DFT results

Compound & Symmetry & Theory & Remark & InHS–TlHS mixing energy (P$\bar{1}$ endmembers as reference) [meV per atom] \\
\hline
TlInH2S2 & P-1 & B3LYP & doubtful: it includes the strain energy of another functional's geometry & -30.38 \\